Q: What does DFT-r2SCAN give for trigonal SnGeSi (No. 164)?
A: The density of states within about 0.4 eV of the Fermi level is 0.055 states/eV per atom.

Task: estimate the DFT-PBE result for the (001) surface of NaCl-type CsI (11.7 Å slab).
Answer: ionization energy 5.11 eV
In experiments on CsI (Pm-3m), the ionisation energy is 6.45 eV (photoelectric threshold).

Task: estimate the optB88-vdW result for the (11-20) surface of hexagonal FeNi (No. 187) (7.4 Å slab).
Answer: work function 3.99 eV

Q: What does DFT-PBE give for WNiSi (Amm2)?
A: The density of states within about 0.4 eV of the Fermi level is 0.592 states/eV per atom.

Q: What does DFT-PBE give for a 2D slab of Ga$_{5}$AlSe$_{6}$ (remark: doubtful: the cell and its end members may not have kept one structure)?
A: The energy of mixing from GaSe and AlSe as such sheets is -3.679 meV/atom.

Q: What does PET-MAD-S 1.6 (machine-learned potential) give for a neutral Si vacancy (next to 2 Cd, 5 Os and 5 Si) in Os4Cd3Si3 (C2/m) (30-atom cell, from the pure elements)?
A: The formation energy is 2.99 eV.

Task: estimate the rev-vdW-DF2 result for a 2D slab of rhombohedral GeSb$_{2}$Se$_{2}$Te$_{2}$ (No. 160) (1-layer-thick film).
Answer: mean distance to the nearest neighbour 2.868 Å, height between the outermost atoms 10.97 Å and lattice constant a 4.112 Å

Task: estimate the DFT-PBEsol result for indium replacing tin in cubic PbSnNb$_{6}$ (No. 200) (sublattice concentration 1/4).
Answer: substitution energy 0.92 eV

Task: estimate the DFT-PBEsol result for the (110) surface of MoCoSi (F-43m) (9.8 Å film).
Answer: magnetic moment 0.00 μB per atom

Q: What does rev-vdW-DF2 give for neutral antisite manganese on the phosphorus sublattice in monoclinic NiMnP$_{2}$S$_{6}$ (No. 5) (30-atom simulation cell)?
A: The net spin moment of the cell is 11 μB and the largest spin moment on one atom is 3.925 μB.

Q: What does r2SCAN+rVV10 give for the (11-20) surface of In2AlSb2As (P3m1) (6.6 Å film)?
A: The electron affinity is 4.64 eV.

Task: estimate the ADP (force field) result for the (010) surface of ZrNb2 (Fmmm) (19.7 Å film).
Answer: surface energy 1.21 J/m²

Task: estimate the DFT-PBEsol result for Pb2SeS (P4/mmm).
Answer: volume 27.1 Å³ per atom

Q: What does rev-vdW-DF2 give for a 2D slab of hexagonal BN (No. 187) (layer count 2)?
A: The mean distance to the nearest neighbour is 1.450 Å, the height between the outermost atoms is 3.300 Å and the mean spacing of the layers is 3.300 Å.

Task: estimate the rev-vdW-DF2 result for trigonal MoTi$_{3}$Se$_{4}$Te$_{4}$ (No. 156).
Answer: lattice constant a 3.541 Å and lattice constant c 26.70 Å

Task: estimate the PBE+D3(BJ) result for a 2D slab of trigonal ZrAsBr (No. 156) (1-layer-thick film) (remark: doubtful).
Answer: electron affinity 3.57 eV